Simulation summary

Y3Ru2In [P4/mmm], Zn substituting for In, 1 in 4
functional: r²SCAN
near-Fermi-level density of states (DOS, window half-width ≈ 0.4 eV): 0.522 states/eV per atom

Ga2AlAs3 [Cc, no. 9], Sn_As (site 3 of 3), 1 out of 24
functional: PET-OMat-S (machine-learned potential)
ΔE_sub: 1.55 eV

La3YZn3Ga [R3m]
functional: PET-OMat-S (machine-learned potential)
Hill-averaged shear modulus GH: 23.19 GPa
Young's modulus (Voigt–Reuss–Hill average): 59.85 GPa
maximum phonon frequency at Γ (simulation cell): 128.8 1/cm
mixing energy relative to La4Zn3Ga and Y4Zn3Ga in the R-3m structure: 10.04 meV atom⁻¹
polycrystalline Poisson's ratio ν (Hill average): 0.290
polycrystalline P-wave velocity: 3.553 km/s

Ca6Pd2Ge [P-62m, no. 189]
functional: MACE-MPA-0 (machine-learned potential)
Hill-averaged shear modulus GH: 15.84 GPa
Young's modulus (Voigt–Reuss–Hill average): 41.25 GPa
C11: 51.76 GPa
C12: 30.00 GPa
C13: 26.58 GPa
C33: 45.03 GPa